First-principles data

SrPS4 (space group P-1)
functional: HSE06
remark: doubtful: it includes the strain energy of another functional's geometry
enthalpy of formation: -1.0 eV atom⁻¹